| formula | space group | case | theory | remark | energy of formation [eV/atom] | measured |
|---|---|---|---|---|---|---|
| monoclinic ordered TiSi0.625Ge0.375 | Pm | - | DFT-LDA | doubtful: it includes the strain energy of another functional's geometry | -0.6 | - |
| halite (ClNa) | - | - | SevenNet-0 (machine-learned potential) | - | -1.9 | formation enthalpy -413 kJ/mol (ClNa type, 298 K) |
| trigonal hafnium titanium vanadium nitride (HfTiVN3) | P-3m1 | P-3m1 order with 0% unlike pairs | DFT (PBE) | doubtful: it includes the strain energy of another functional's geometry | -1.6 | - |
| cubic Fe-Mo compound Fe7Mo | Im-3m | - | MACE-MPA-0 (machine-learned potential) | - | 0.1 | - |
| cubic Sr-Ag compound SrAg2 | Fd-3m | - | MACE-MPA-0 (machine-learned potential) | - | -0.2 | - |
| tetragonal GeSbScSe2Te2 | I-4m2 | - | DFT (PBE) | - | -0.5 | - |
| tetragonal lanthanum aluminum sulfide (LaAlS3) | I-4m2 | - | DFT (PBEsol) | - | -1.5 | - |
| In2O3 | Pbcn | - | optB88-vdW | doubtful: it includes the strain energy of another functional's geometry | -1.8 | In2O3 (Ia-3): formation enthalpy -934.5 kJ/mol |
| GeSSe | - | sheet | PET-OMat-S (machine-learned potential) | - | -0.2 | - |
| V6CN2 | P312 | - | DFT (PBE) | doubtful: it includes the strain energy of another functional's geometry | -0.8 | - |
| Sb4NBr | P3m1 | - | optB88-vdW | - | 0.2 | - |
| orthorhombic BiGaH2Te2 | Pmm2 | - | r2SCAN meta-GGA | doubtful: it includes the strain energy of another functional's geometry | 0.2 | - |
| Sc2AlBi3 | P-6m2 | - | PBE+rVV10L | doubtful: it includes the strain energy of another functional's geometry | -0.3 | - |
| monoclinic scandium lutetium aluminum oxide (ScLuAl2O6) | P21/c | - | DFT (PBEsol) | - | -3.2 | - |
| monoclinic ordered MoS1.5Se0.5 | Cm | - | PBE+D3(BJ) | - | -0.9 | - |
| rhombohedral ordered AlP0.5As0.5 | R3m | - | DFT (PBE) | - | -0.6 | - |
| NiZrP2 | P4/nmm | - | DFT (PBEsol) | doubtful: it includes the strain energy of another functional's geometry | -1.1 | - |
| hexagonal SbSe4V | P-6m2 | - | PBE+D3(BJ) | - | -0.3 | - |
| monoclinic silver zirconium chromium fluoride (Ag2Zr2CrF14) | C2 | - | PBE+U | - | -3.2 | - |
| orthorhombic scandium yttrium nitride (Sc4YN5) | Immm | - | r²SCAN+rVV10 | - | -2.2 | - |
| rhombohedral Cu-Ru compound CuRu3 | R-3m | - | rSCAN | doubtful: it includes the strain energy of another functional's geometry | 0.2 | - |
| trigonal ordered SnS0.5Se1.5 | P3m1 | - | r2SCAN meta-GGA | doubtful: it includes the strain energy of another functional's geometry | -0.4 | - |
| NbWO4 | Cmmm | - | r2SCAN meta-GGA | doubtful: it includes the strain energy of another functional's geometry | -2.4 | - |
| hexagonal B3N4Sb | P-6m2 | - | r2SCAN meta-GGA | doubtful: it includes the strain energy of another functional's geometry | 1.1 | - |